Q: What does r²SCAN+rVV10 give for cesium calcium fluoride (Cs3Ca2F7) [I4/mmm]?
A: The volume is 21 A^3/atom.

Task: estimate the r²SCAN result for Na2LiAl2(PO4)3 [I4_1/acd].
Answer: ΔH_f -2.7 eV per atom

Q: What does r²SCAN+DMFT at 600 K with a fixed double counting, paramagnetic give for FeNi8Ga3 intermetallic [P4/mmm] (double counting: fixed, kelvin: 600)?
A: The DMFT-calculated electronic gap of the paramagnet is 0.0 eV, the largest persistent on-site moment along one axis in the paramagnetic DMFT solution is 2.14 μB and the maximum root-mean-square z component of the instantaneous local moment in DMFT is 2.50 μB.

Q: What does r²SCAN+rVV10 give for lithium tantalum copper phosphide (Li4TaCu3P4) [P-43m]?
A: The calculated energy gap is 1.4 eV.

Task: estimate the r²SCANh result for Sc5AsS6 [P1].
Answer: magnetic moment per atom 0.0 μ_B/atom

Task: estimate the r²SCAN+rVV10 result for the (001) surface of Ba2BeIn2Se6 [Cc].
Answer: specific surface energy 0.4 J/m²

Task: estimate the r²SCAN result for Ni4AuGa3 intermetallic [Cmmm].
Answer: magnetic moment per atom 0.0 μ_B/atom

Task: estimate the r²SCAN+rVV10 result for Ta8W [P-31m].
Answer: magnetic moment per atom 0.0 μ_B/atom